Calculations on triclinic Pb2IrBr8 (space group P-1, no. 2) with r²SCAN+rVV10 yield a CBM effective mass of 2.60 m₀.
Calculations on monoclinic Ba2Ag2Te3 (space group C2/m, no. 12) with r²SCAN+rVV10 yield a CBM effective mass of 0.47 m₀.
With DFT (r2SCAN), we obtain for La2Zr2O7 (space group Cmc21) a CBM effective mass of 1.60 m₀.
Calculations on tetragonal Cu2CoCl4 (space group I-42m, no. 121) with r²SCAN+U yield a CBM effective mass of 15.00 m₀.